DFT results

According to LDA, a neutral H interstitial in Ca3GeO (space group Imma) (30-atom cell) (remark: doubtful) has a total magnetic moment per cell of 0.000 Bohr magnetons and a largest on-site spin moment of 0.000 Bohr magnetons.
At the PBEsol level, a (010) thin film of ordered W0.5Mo0.5 (slab thickness ca. 9 Å, Miller indices {110} in the underlying cubic lattice, Nb substitution at the outermost Mo positions) (remark: doubtful: the result may have an error that comes from the set-up or the analysis) shows a first-neighbor distance from a substitutional site to the film's host atoms of 2.727 angstrom.
At the PBEsol level, the (001) surface of MnP-type CrP (space group Pnma) (11.8 Å film) (remark: doubtful) shows a near-Fermi-level density of states (DOS, window half-width ≈ 0.2 eV) of 1.010 states/eV per atom.
According to PET-OMat-S (machine-learned potential), the fct CoPt(1 1 0) surface (7.5 Å thick layer) has a surface energy per unit area of 2.2 J/m².
According to PBEsol, the Sn_{C}× defect (next to 3 Si and 1 Sn) in trigonal GeSi2C2Sn (space group P3m1) (24-atom supercell) has an average nearest-neighbor outward relaxation at the defect site of 0.358 angstrom and a largest displacement magnitude among host-lattice atoms of 0.380 angstrom.
At the rev-vdW-DF2 level, L10 PdAu (remark: doubtful) shows a near-Fermi-level density of states (DOS, window half-width ≈ 0.4 eV) of 0.711 states/eV per atom.
At the PBE level, a sheet of TiSnSSe3 (space group Pm) (2 layers) shows an electron work function of 5.7 eV.
According to r2SCAN, CdZnTe2 (space group P-4m2) has an electron band mass of 0.11 m₀.
According to optB86b-vdW, monoclinic SbVSe4 (space group P2/m) has a net magnetization of 0.1 Bohr magnetons per atom.
According to PBE, LiPdGa2 (space group Fm-3m) has a near-Fermi-level density of states (DOS, window half-width ≈ 0.4 eV) of 0.237 states/eV per atom.
At the PET-OMAD-S (machine-learned potential) level, trigonal Pt4AlTlP3I3 (space group P3m1) shows a G_Hill of 25.41 GPa, a Young's modulus E in the Hill approximation of 66.77 GPa, a C11 of 115.3 GPa, a C12 of 48.56 GPa, a C13 of 38.53 GPa and a C33 of 73.48 GPa.
At the LDA level, the orthorhombic InAl4P3As2(1 0 0) surface (space group Imm2) (6.0 Å thick layer) shows an E_vac − E_VBM of 5.4 eV.
According to PBE, kieserite-type ZnH2SeO5 (remark: doubtful) has an orientationally averaged effective hole mass (harmonic average) of 2.783 m₀.
At the PBE level, the Si_{Ga} defect (site 2 of 3) in trigonal InGa3Al2P6 (space group P3m1) (x_Si = 11.1%) shows a calculated maximum gap around the Fermi energy of 0.489 eV and a calculated E_gap (HOMO-LUMO) of 0.000 eV.
At the HSE03 level, an atomically thin sheet of trigonal BiBr3 (bismuth(III) bromide) (space group P-31m) (1 monolayer) shows an electron affinity (EA) of 4.1 eV.
According to PBE+D3(BJ), an atomically thin sheet of orthorhombic BaZrTe6 (space group Amm2) (2 ML) (remark: doubtful) has an electron work function of 4.4 eV.